First-principles data

compound; space group; system; method; remark; result
Y3Ru2Al9; Immm; neutral Al vacancy (10-fold site), 42-atom cell; r²SCAN; -; "average outward displacement of the defect's nearest neighbors -0.038 Å; largest displacement magnitude among host-lattice atoms 0.283 Å"
Rh5Cu(110) surface; C2/m; slab thickness = 13.6 Å; HSE; doubtful: it includes the strain energy of another functional's geometry; surface energy σ 2.46 J/m2
ordered PtGe0.5Sn0.5; Pmmn; -; r²SCAN; -; density of electronic states g(E) within roughly 0.2 eV on either side of the Fermi level 0.340 states/eV per atom
PtZn3(100) surface; Pmmn; slab thickness = 8.7 Å; r²SCAN; -; workfunction 4.79 eV
SnZnSeTe; Cm; neutral Zn vacancy (V_Zn), cell size N_atoms = 36; r2SCANh; -; "theoretical widest band gap in the vicinity of the Fermi level 1.127 eV; theoretical occupied-unoccupied gap 1.127 eV"
LiLaSn2; Cmcm; (001) surface, 11.3 Å film; HSE03; doubtful: it includes the strain energy of another functional's geometry; surface energy σ 0.69 J/m2
Y2TaPd9; P4/mmm; neutral Y vacancy (V_Y), supercell size: 24 atoms, reference: pure elements; r²SCAN; -; formation enthalpy 5.19 eV
AuAlSe2; I-42d; -; CAM-B3LYP; -; volume 24.5 Å3/atom
Sc2TaNbGe2(001) surface; P-4m2; slab thickness = 22.1 Å; v2-sregTM; -; theoretical band gap 0.00 eV
LaAuIn(001) surface; Pnma; slab thickness = 12.3 Å; GGA-PBEsol; -; workfunction 3.09 eV
K2CaCdSb2; P-4m2; substitutional Bi impurity at the Cd site (Bi_Cd), on 1 of 4 sublattice sites; AM05; doubtful: it includes the strain energy of another functional's geometry; substitution energy E_sub 1.10 eV
CoAg3Cu2; P3m1; -; r²SCAN; -; total magnetic moment per atom 0.33 μB per atom
YRu4P2; P4_2/mnm; -; GGA-PBEsol; -; bulk modulus B0 237 GPa
SrPdBi2O6; R3; -; HSE; -; "theoretical widest band gap in the vicinity of the Fermi level 2.218 eV; theoretical occupied-unoccupied gap 2.218 eV"
Zr6Co6Li2Ni; Immm; -; SOGGA; doubtful: it includes the strain energy of another functional's geometry; E_mix (ref. Zr2Co2Li and Zr2Co2Ni, both Immm) -1.391 meV per atom
Pd3Au7; C2/m; substitutional Pt impurity at the Au site (Pt_Au) (site 3 of 4), 7.14% Pt substitution; HSE; -; density of electronic states g(E) within roughly 0.4 eV on either side of the Fermi level 0.259 states/eV per atom
MgZr3Pt2PdAl2(110) surface; Amm2; slab thickness = 3.5 Å; HSE; -; theoretical band gap 0.18 eV
LaFeGe3(100) surface; I4mm; slab thickness = 6.5 Å; AM05; doubtful: it includes the strain energy of another functional's geometry; surface energy σ 1.28 J/m2
In5Al3As4Sb4; R3m; -; r²SCAN; -; "unit-cell edge length a 4.373 Å; c-axis length 85.74 Å"
Ag3PtAlGa; Pm; -; HSE; -; theoretical band gap 0.00 eV
HfVGa; Imma; substitutional Ti impurity at the vanadium site (Ti_V), on 1 of 12 sublattice sites; r2SCAN-L; -; density of electronic states g(E) within roughly 0.4 eV on either side of the Fermi level 0.937 states/eV per atom
Hf2AlN(11-20) surface; R-3m; slab thickness = 7.9 Å; r²SCAN; -; workfunction 3.43 eV
In8P4As3Sb; Cm; Hg substituting for In (site 7 of 8), 1 in 16; TM; doubtful: it includes the strain energy of another functional's geometry; substitution energy E_sub 1.02 eV
MnAl2Ge(001) surface; Cmcm; slab thickness = 11.8 Å; r²SCAN; doubtful: it includes the strain energy of another functional's geometry; surface energy σ 1.62 J/m2